Calculated properties

Ba3Mg3Sb2AsH3 (space group R3, rhombohedral)
functional: HISS
theoretical minimum vertical band gap: 3.039 eV
reciprocal of the direction-averaged inverse hole effective mass: 0.626 m_0
GH: 26.63 GPa
polycrystalline Young's modulus (Hill): 64.75 GPa
c11: 93.79 GPa
c12: 33.04 GPa